[PET-OMat-S (machine-learned potential)] Cd3HgSe2Te2 (No. 156): Hill-averaged shear modulus GH = 13.99 GPa, Young's modulus (Voigt–Reuss–Hill average) = 37.38 GPa, elastic tensor component C11 = 57.59 GPa, elastic tensor component C12 = 31.02 GPa, elastic tensor component C13 = 25.41 GPa, elastic tensor component C33 = 63.53 GPa